Calculated properties

When an N atom (bonded to 4 Si at 1.78 to 1.98 Å; 3.0 Å from the defect's centre; 1.8 Å into the amorphous Si3N4 from the interface) at an N vacancy (charge 0; spin moment 1 μB; 3.3 Å into the amorphous Si3N4 from the interface) in a stack of Si(001)–Si₃N₄ interface is calculated with hybrid DFT (HSE06) (remark: one small model of the interface), the net charge on N from ground-state IAO population analysis is -0.98 e. When Si(100)-(2×1) with one OH and one H on each dimer (OH all on the same side of the row) and adsorbed SiF₂ (molecularly adsorbed at 0.85 per nm²) is calculated with rev-vdW-DF2//r2SCAN+rVV10 (remark: not checked against measurements; at best metastable, as a reacted form is lower in r2SCAN+rVV10), the E_ad (negative values indicate attraction to the surface) is -0.89 eV. We ran ωB97M(2) with measured sublimation enthalpies and rev-vdW-DF2's formation energy of the solid on the reaction 3 Ir(CH2CHCH2)3(g) + 5/2 Si2H6(g) → Ir3Si5(s) + 9 CH3CHCH2(g) + 3 H2(g) (remark: the same calculation in ωB97M-V missed its lab check) and found that its Δ_rH(298 K) is -9.97 eV. We ran r2SCAN+rVV10 on a self-supporting (011)-cut sheet of orthorhombic HfO₂ (polar space group Pmn2_1, No. 31) made up of 5 layers of cations (indexed on a 3.4 × 5.1 × 3.8 Å cell, with 4 H2O taken up on each face per 43 Å² cell, faces named by its polarization as cut) (remark: not checked against measurements; the film left that phase as it relaxed, and what it became depends on the search) and found that its cation layer 1–2 spacing change vs. bulk (layer 1 at the positive polar face) is 3.2 %, its cation layer 2–3 spacing change vs. bulk (layer 1 at the positive polar face) is 3.5 %, its cation layer 3–4 spacing change vs. bulk (layer 1 at the positive polar face) is 3.4 % and its cation layer 4–5 spacing change vs. bulk (layer 1 at the positive polar face) is 3.1 %. When gaseous CrOBr (name: bromooxochromium) is calculated with B2GP-PLYP-D3(BJ)//ωB97X-D3(BJ) (remark: not checked against measurements; spin-contaminated), the vertical ionisation energy (VIE) is 9.66 eV, the electron affinity at the fixed neutral geometry is 2.06 eV, the EA_adiab is 2.28 eV and the vertical photodetachment energy of the anion is 2.27 eV. When the perovskite phase of BaZrO₃ ((001) epitaxial film at a biaxial misfit strain of -3%, I4/mcm phase) is calculated with r2SCAN+rVV10 (remark: not checked against measurements), the effective coordination number (ECoN) of Zr is 5.9, the maximum atomic displacement of Zr relative to its ideal position is 0.00 Å and the maximum atomic displacement of O relative to its ideal position is 0.30 Å. When a substitutional carbon impurity at the oxygen site complexed with a hydrogen interstitial defect (C_O–Hᵢ) in cubic diindium trioxide (defect charge -1, C1 point symmetry) is calculated with DFT (r2SCAN), the d(H–C) at the defect is 1.095 Å and the net spin magnetic moment is 0 Bohr magnetons. We ran r2SCAN+rVV10 on methanesulfonic acid adsorbed on amorphous SiO₂ with 4.1×10¹⁴ OH/cm² (supercell area of 1.45 nm²) (remark: not checked against measurements; one patch of a glass that a learned potential made; the slab has a lower form) and found that its E_ads of the molecule (negative = bound) is -1.24 eV.